First-principles data

Within r2SCAN+rVV10, a gain peak (mostly the O-H stretch of hydrogen-bonded OH bonded to Ru and Si) in the infrared difference spectrum (after less before, reacting groups only, field normal to the surface, 20 cm-1 line width) of the step O-Ru(C5H5)(CO)2* + H2O → O-Ru(OH)(CO)2* + CpH (earlier: RuCpEt(CO)2 binds at O-H and loses Et as C2H6) on hydroxylated α-cristobalite SiO2(101) (single silanols, 4.9 OH/nm²) (1.6 nm² per periodic cell) (remark: not checked against measurements; the product may have lower forms) is found to have an IR band strength gained per cell, quoted for a single line with the same peak height of 53 km/mol.